## single H substituting for one O in amorphous In–Mg oxide of composition In:Mg = 5:1, averaged across sites
DD-PBE0 results
remark: a learned potential made the glass; not checked against measurements
reaction energy per H atom for vacancy filling by H2 gas (negative if favourable), vacancy charge 0 empty and +1 filled, EF at the conduction band minimum: -0.32 eV
reaction energy per H atom for vacancy filling by H2 gas (negative if favourable), vacancy charge +2 empty and +1 filled, EF at the conduction band minimum: -0.30 eV

## single H substituting for one O in amorphous In–W oxide of composition In:W = 14:1, averaged across sites
DD-PBE0 results
remark: a learned potential made the glass; not checked against measurements; only 4 of 12 sites gave a value
reaction energy per H atom for vacancy filling by H2 gas (negative if favourable), vacancy charge 0 empty and +1 filled, EF at the conduction band minimum: -0.48 eV

## an O vacancy holding one H in amorphous In-Al-Zn oxide (In:Al:Zn = 3:1:2), mean over sites
HISS results
remark: a learned potential made the glass; not checked against measurements
reaction energy per H atom for vacancy filling by H2 gas (negative if favourable), vacancy charge 0 empty and +1 filled, EF at the conduction band minimum: -0.37 eV
reaction energy per H atom for vacancy filling by H2 gas (negative if favourable), vacancy charge +2 empty and +1 filled, EF at the conduction band minimum: -0.58 eV